First-principles data

According to HSE06 hybrid DFT, the (110) facet of MnRhTe (F4̄3m) (thickness t = 8.6 Å) (remark: doubtful: it includes the strain energy of another functional's geometry) has a surface energy of 0.92 J/m2.